Simulation summary

According to PET-OMat-S (machine-learned potential), Yb4SiSe3 (I4/mmm) has a K_0 of 79 GPa.
According to hybrid DFT (HSE06), PbCo2La2Ge3Si2 (Iba2) (remark: doubtful: it includes the strain energy of another functional's geometry) has a formation energy from the elements of -0.42 eV per atom.
At the DFT (r2SCAN) level, Nb2O5 (C2/m) (shear strain of +3% between the [001] and [010] directions) shows a ΔE vs. the undeformed cell of 0.957 meV/atom and a shear component of the stress tensor of 0.595 GPa.
According to DFT-PBEsol, In2Lu2La2O (I4/mmm) has a C33 of 112.0 GPa, a C44 of 21.99 GPa, a Poisson's ratio (Voigt–Reuss–Hill average) of 0.270, an aggregate compressional wave velocity V_P of 3.729 km/s, a transverse sound velocity v_t of the polycrystalline aggregate of 2.093 km/s and a Debye temperature from elastic wave velocities of 235.9 K.
At the r2SCAN+D3(BJ) level, C11H24Cl6In2Te2 (P-1) shows an electron effective mass of 1.71 m₀.
At the DFT (r2SCAN) level, EuGe3 (P63/mmc) shows an electronic density of states near the Fermi level (within about 0.2 eV) of 0.493 states/eV per atom, a spin polarisation of the electronic states near the Fermi level of 29.94 % and a maximum spin magnetic moment on a single atom of 6.461 Bohr magnetons.
According to PBEsol+D3(BJ), C4S6 (P21/c) has a reciprocal of the direction-averaged inverse hole effective mass of 1.847 m₀.
According to PET-OMat-S (machine-learned potential), Ti7ZrN4 (Amm2) (ε_[100] = +2.4%, uniaxial) has a V/N of 13.1 Å³ per atom.